{"formula": "orthorhombic In2Ga2N3As", "sg": "Pmm2, orthorhombic", "case": "in the unit cell of In2Al2N3As", "xc": "LDA", "electronic density of states near the Fermi level (within about 0.2 eV) [states/eV per atom]": 0.109}
{"formula": "Fe2CoNi5", "sg": "P2/m", "xc": "mBEEF", "electronic density of states near the Fermi level (within about 0.4 eV) [states/eV per atom]": 0.622, "degree of spin polarisation around E_F [%]": -55.50, "maximum atom-resolved spin moment [μB]": 3.059}
{"formula": "tetragonal B2CTe", "sg": "I-42d, tetragonal", "xc": "AFQMC", "E_coh [eV atom⁻¹]": 5.032}
{"formula": "trigonal SnPbGe2Te6", "sg": "P312, trigonal", "xc": "LAK", "electronic density of states near the Fermi level (within about 0.4 eV) [states/eV per atom]": 0.261}
{"formula": "chalcopyrite CdGeAs2", "sg": "I-42d", "xc": "SevenNet-l3i5 (machine-learned potential)", "atomic volume [Å3/atom]": 26.4}
{"formula": "tetragonal CdInAlSe4", "sg": "I-4, tetragonal", "case": "in the unit cell of MgInAlSe4", "xc": "RS-DDH", "calculated lowest direct bandgap [eV]": 2.531}
{"formula": "trigonal PtAuIn2", "sg": "P-3m1, trigonal", "xc": "HSE06", "enthalpy of formation [eV atom⁻¹]": -0.47}
{"formula": "tetragonal HfZnAl2", "sg": "P4/mmm, tetragonal", "xc": "HSE06", "electronic density of states near the Fermi level (within about 0.2 eV) [states/eV per atom]": 0.204, "Fermi velocity averaged over the Fermi surface [10⁵ m/s]": 9.945}